Simulation summary

DFT-PBEsol run on Ta3TiMo2Pt2 (space group I4mm) (remark: doubtful: the cell and its end members may not have kept one structure) finished: enthalpy of mixing ΔH_mix from the P4/mmm end members Ti2MoPt and Ta2MoPt = -13.79 meV per atom